First-principles data

At the r2SCAN+U level, TmCrO4 (space group I4122) shows a total moment (4f moments not included) of 1 μB per formula unit and a μ₀M (excl. 4f moments) of 0.15 T.

According to DFT (r2SCAN), CrNi₆Rh (space group P6̄m2) has an interband contribution to ε2 at 3 eV of 14 and an interband contribution to ε2 at 5 eV of 6.7.